1. bare NiSi(010), in the setting Pnma, whose b is the shortest axis, surface Ni atom (bonded to 4 Si, and to Zr of the adsorbate; 0.1 Å below the adsorbate-free surface's top heavy atom) beside intact adsorbed Zr(NEtMe)4, coverage 0.44 per nm²: RPBE ΔSCF on r2SCAN+rVV10 geometries (remark: its lab check passed, but had no case like this; the thin slab distorts; the surface is metastable, as it has a lower form; partly dissociated, with a bond stretched by over 18%; its calibration, in a metal, may not carry over) Ni 2p3/2 binding energy (referenced to the Fermi level, calibrated to one measured line) 853.06 eV